- gaseous InCl3(CO), name: carbonyltrichloroindium: ωB97M-V without VV10//ωB97X-D3(BJ) (remark: not checked against measurements) static isotropic electronic polarizability α_iso 13.3 Å³
- gaseous PtMe2, name: dimethylplatinum: ωB97M-V without VV10//ωB97X-D3(BJ) (remark: not checked against measurements) static isotropic electronic polarizability α_iso 10.1 Å³
- gaseous SeH(NHMe), name: hydrido(methylamido)selenium: ωB97M-V without VV10//ωB97X-D3(BJ) (remark: not checked against measurements) static isotropic electronic polarizability α_iso 7.78 Å³
- gaseous Zn(nPr), name: propylzinc: ωB97M-V without VV10//ωB97X-D3(BJ) (remark: not checked against measurements) static isotropic electronic polarizability α_iso 12.1 Å³
- gaseous Nb(NtBu)H, name: (tert-butylimido)hydridoniobium: ωB97M-V without VV10//ωB97X-D3(BJ) (remark: not checked against measurements) static isotropic electronic polarizability α_iso 19.9 Å³
- gaseous SiI(OMe), name: iodo(methoxo)silicon: ωB97M-V without VV10//ωB97X-D3(BJ) (remark: not checked against measurements) static isotropic electronic polarizability α_iso 12.5 Å³
- gaseous SnF4(py), name: tetrafluoro(pyridine)tin: ωB97M-V without VV10//ωB97X-D3(BJ) (remark: not checked against measurements) static isotropic electronic polarizability α_iso 14.4 Å³
- gaseous InMe(iBu), name: isobutyl(methyl)indium: ωB97M-V without VV10//ωB97X-D3(BJ) (remark: not checked against measurements) static isotropic electronic polarizability α_iso 17.1 Å³